Calculated properties

formula & symmetry & functional & lowest optical vibration at Γ in either order [cm⁻¹] & spin-phonon shift at Γ [cm⁻¹] \\
\hline
perovskite KNiF3 & Pm-3m, cubic & r2SCAN+U & 139 & 15 \\
K2NiF5 & P212121 & r2SCAN+U & 50 & 1 \\
γ-MnO2 & C2/m & r2SCAN+U & 100 & 38 \\
LaCrO3 & Pnma, orthorhombic & r2SCAN+U & 71 & 24 \\